## Cs2IrFCl5 [I4mm], (100) surface, 14.2 Å film
HSE03 results
calculated bandgap energy: 0.91 eV

## SbS2 [C2/m, #12]
evGW0@PBEsol results
calculated bandgap energy: 1.29 eV